DFT results

[DFT (r2SCAN)] B3WY (No. 11): interband imaginary permittivity ε″ at 0.5 eV = 43, interband imaginary permittivity ε″ at 0.75 eV = 35, interband imaginary permittivity ε″ at 1 eV = 31, interband imaginary permittivity ε″ at 1.25 eV = 27, interband imaginary permittivity ε″ at 1.5 eV = 22, interband imaginary permittivity ε″ at 2 eV = 17
[DFT (r2SCAN)] BGaO4Sr (No. 56): formation energy per atom = -2.7 eV/atom